First-principles data

With r2SCAN+SOC, we obtain for CdHg2Zn2Se5 (I-4m2) (+1% biaxial strain in the (001) plane) a calculated energy band gap of 0.37 eV.
With HSE06 hybrid DFT, we obtain for PbSn$_2$Te$_3$ (Immm, #71) a calculated energy band gap of 0.52 eV.
With DFT (PBEsol), we obtain for ZnCdTe$_2$ (Pmn2$_1$, #31) a calculated energy band gap of 1.01 eV.
Calculations on Fr2NaInF6 (Fm-3m) with RS-DDH+SOC yield a calculated energy band gap of 8.87 eV.
With r2SCAN meta-GGA, we obtain for TiMo2Ga9 (Fmmm) (on the lattice of TiMo2Al9) a calculated energy band gap of 0.00 eV.
Calculations on Rb$_2$PbCd$_2$Se$_4$ (C2/m, #12) with HSE06 hybrid DFT yield a calculated energy band gap of 2.03 eV.
Calculations on Ba2OsBiO6 (R-3) (+1.5% uniaxial strain along [1-100]) with B3LYP (remark: not the ground state) yield a calculated energy band gap of 2.28 eV.
With DFT (PBEsol), we obtain for LuTiNO$_2$ (I2$_1$2$_1$2$_1$, #24) a calculated energy band gap of 1.32 eV.
Calculations on SnCu (R-3m, #166) with r2SCAN meta-GGA yield a calculated energy band gap of 0.00 eV.
With HISS, we obtain for Zr$_3$SiSe (Cmcm, #63) (under biaxial strain of +1.6% in the (001) plane) a calculated energy band gap of 0.00 eV.
With optPBE-vdW, we obtain for PdPtIn2 (Immm) a calculated energy band gap of 0.00 eV.
Calculations on V$_3$GaO$_8$ (Cm, #8) (ε = -3.6% along [010], all other strain components zero) with DFT (PBEsol) yield a calculated energy band gap of 0.00 eV.